Simulation summary

When monoclinic Sc₄BBr₅ (space group No. 12) is calculated with r2SCAN, the ρλ product along the least favorable axis is 476 ×10⁻¹⁶ Ω m².
When orthorhombic IrCoY₆ (space group No. 26) is calculated with r2SCAN, the ρλ product along the least favorable axis is 44.7 ×10⁻¹⁶ Ω m².
When orthorhombic Pt₂RhNi (space group No. 65) is calculated with r2SCAN, the ρλ product along the least favorable axis is 6.96 ×10⁻¹⁶ Ω m² and the spin polarization of the current is 7 %.
When tetragonal InPt₄Sr₂Ge₃ (space group No. 115) is calculated with r2SCAN, the ρλ product along the least favorable axis is 30.4 ×10⁻¹⁶ Ω m².
We ran r2SCAN on Mg4RhBi (space group C2/c) and found that its ρλ product along the least favorable axis is 60.8 ×10⁻¹⁶ Ω m².
When orthorhombic W₂V (space group No. 69) is calculated with r2SCAN, the ρλ product along the least favorable axis is 9.42 ×10⁻¹⁶ Ω m².
We ran r2SCAN on hexagonal Nb₃SnSe₆ (space group No. 182) and found that its ρλ product along the least favorable axis is 331 ×10⁻¹⁶ Ω m².
When Fe5Co3 (space group P2/m) is calculated with r2SCAN, the ρλ product along the least favorable axis is 10.7 ×10⁻¹⁶ Ω m² and the spin polarization of the current is 74 %.
When tetragonal Ag₂Pd₉Hf (space group No. 123) is calculated with r2SCAN, the ρλ product along the least favorable axis is 14.5 ×10⁻¹⁶ Ω m².
We ran r2SCAN on Nb6CoGa2 (space group P-62m) and found that its ρλ product along the least favorable axis is 29.4 ×10⁻¹⁶ Ω m².
We ran r2SCAN on monoclinic In₂Zn₂La₃ (space group No. 12) and found that its ρλ product along the least favorable axis is 31.3 ×10⁻¹⁶ Ω m² and its spin polarization of the current is 0.0 %.
We ran r2SCAN on Pd5CdAl4 (space group P4/mmm) and found that its ρλ product along the least favorable axis is 11.4 ×10⁻¹⁶ Ω m².
We ran r2SCAN on tetragonal Rh₆CrTi (space group No. 123) and found that its ρλ product along the least favorable axis is 11.8 ×10⁻¹⁶ Ω m².
When monoclinic SnAuPd₄ (space group No. 12) is calculated with r2SCAN, the ρλ product along the least favorable axis is 13.5 ×10⁻¹⁶ Ω m².
We ran r2SCAN on hexagonal GaV₄C₂As (space group No. 187) and found that its ρλ product along the least favorable axis is 41.9 ×10⁻¹⁶ Ω m².
When orthorhombic PtV₃N (space group No. 47) is calculated with r2SCAN, the ρλ product along the least favorable axis is 24.3 ×10⁻¹⁶ Ω m².
When VPd8Pt2 (space group C2/m) is calculated with r2SCAN, the ρλ product along the least favorable axis is 13.6 ×10⁻¹⁶ Ω m² and the spin polarization of the current is -18 %.
When Hf6MnGa2 (space group P-62m) is calculated with r2SCAN, the ρλ product along the least favorable axis is 48.4 ×10⁻¹⁶ Ω m².
When orthorhombic ReBi₂O₆ (space group No. 41) is calculated with r2SCAN, the ρλ product along the least favorable axis is 413 ×10⁻¹⁶ Ω m² and the spin polarization of the current is -5 %.
We ran r2SCAN on FePd5Au4 (space group P4/mmm) and found that its ρλ product along the least favorable axis is 22.8 ×10⁻¹⁶ Ω m².
We ran r2SCAN on trigonal Ga₂MoV₃C₂ (space group No. 156) and found that its ρλ product along the least favorable axis is 42.4 ×10⁻¹⁶ Ω m² and its spin polarization of the current is 0.0 %.
We ran r2SCAN on monoclinic Sn₂RuLa (space group No. 11) and found that its ρλ product along the least favorable axis is 43.1 ×10⁻¹⁶ Ω m².
We ran r2SCAN on hexagonal Pd₂Ca₆Si (space group No. 189) and found that its ρλ product along the least favorable axis is 30.3 ×10⁻¹⁶ Ω m².
We ran r2SCAN on hexagonal PtRhRe₆ (space group No. 187) and found that its ρλ product along the least favorable axis is 12.7 ×10⁻¹⁶ Ω m².